Rh2Si [Pnma] was studied in BEEF-vdW, where its cell volume per atom equals 13.6 Å³ per atom.